{"formula": "amorphous 1:2:1 indium-gallium-zinc oxide", "case": "O atom (neighbours Ga at 1.84 Å (which has 4 O), Ga at 1.96 Å (3 O), Zn at 2.10 Å (4 O), Ga at 2.33 Å (5 O); 2.71 Å from the defect) at an O vacancy (charge +1; the missing O was bonded to 1 In and 2 Ga; nearest metals Ga at 1.7 Å, In at 2.7 Å, Ga at 2.9 Å, Ga at 3.0 Å and Zn at 3.1 Å)", "xc": "r2SCAN meta-GGA", "remark": "not checked against measurements; a learned potential made the glass; this form is never the stable one in HSE06", "¹⁷O Fermi contact term [MHz]": -59.6, "smallest-magnitude principal value of the ¹⁷O hyperfine tensor [MHz]": -49.9, "intermediate-magnitude principal component of the oxygen-17 hyperfine interaction [MHz]": -50.0, "¹⁷O hyperfine coupling A_zz (largest-magnitude principal value) [MHz]": -78.9}
{"formula": "a shorted capacitor of polar (Pca21) Hf0.5Zr0.5O2 (001) between Ti-ended TiN(111) electrodes", "case": "8 cation planes thick, ordered alloy, rock-salt TiN strained to fit the film, abrupt single-domain model, polarization counted from cubic fluorite, with Ti in place of all the outermost cations at its top interface, polarized away from the top interface", "xc": "HSE06 band edges on the r²SCAN+rVV10 line-up", "remark": "this method missed its lab check; the film became distorted at an interface", "φ_Bn at the interface where P points from the electrode into the film [eV]": 1.70, "electron barrier Φ_e at the interface with positive bound polarization charge [eV]": 0.91, "Schottky barrier for holes Φ_Bp (P away from the contact) [eV]": 4.03, "E_F − E_V at the interface that the polarisation points towards [eV]": 4.83}
{"formula": "exchange reaction WF6(g) + SiH2I2(g) → WF5I(g) + SiH2FI(g)", "xc": "CCSD(T)//ωB97X-D3(BJ)", "remark": "not checked against measurements", "Δ_rH(298 K) [kJ/mol]": -0.8}
{"formula": "(2×1) oxygen-covered Mo(110) surface (½ ML in threefold sites)", "case": "reaction Ru(dmbd)(CO)3 → C9H9O3Ru* + H* (by C-H scission, on the surface's metal atoms; Ru(dmbd)(CO)3 = tricarbonyl(2,3-dimethylbutadiene)ruthenium), slab cell with a surface area of 1.12 nm²", "xc": "optB88-vdW//r²SCAN+rVV10", "remark": "not checked against measurements", "reaction energy to the adsorbed products, relative to the separated reactants [eV]": -0.53}